Hg1 In3 P3 S3 Zn2 [#8]; WC (remark: doubtful: it includes the strain energy of another functional's geometry); energy of mixing ΔE_mix (reference states: HgInPS and ZnInPS, both in space group R3m): -6.496 meV per atom